DFT results

Formula & Space group & Case & Theory & Remark & Electronic DOS in a window of about ±0.4 eV centered on the Fermi energy [states/eV per atom] \\
\hline
Pd (palladium) & Fm-3m & Pt$_{\mathrm{Pd}}$, 1 out of 27 & DFT (r2SCAN) & doubtful & 1.573 \\
In4Te3 & R-3m & neutral In vacancy (next to 3 In and 3 Te), 28-atom cell & DFT (r2SCAN) & - & 0.405 \\
HfZr5N6 & Pmmm & C substituting for N (site 4 of 4), 1 in 12 & DFT-PBE & - & 0.297 \\
O$_6$RuSr$_2$Ti & I4/m & Ti$_{\mathrm{Sr}}^{×}$, 30-atom simulation cell & DFT-PBE & doubtful: the average over energy may be far from the value at the Fermi level itself, and can even change the other way & 0.468 \\